Computed values

## SiMe3Cl adsorbed on diamond(100)-(2×1), with one H on each dimer atom, intact molecule, surface coverage 0.99 nm^-2
r²SCAN+rVV10 results
surface distortion energy: 0.00 eV
deformation energy of the adsorbate: 0.00 eV
interaction energy of adsorbate and substrate frozen in their adsorbed geometries: -0.35 eV
nonlocal correlation contribution to the adsorption energy (dispersion): -0.29 eV

## gas-phase reaction cyclo[C(CH3)(SiH3)CHCHCHCH] → MeCp + SiH3
a collision-limit estimate on CCSD(T)//PBE0-D3(BJ) with Lindemann falloff results
remark: not checked against measurements
lg(k_upper / s⁻¹) at 300 °C, 100 Pa of N₂: -6.1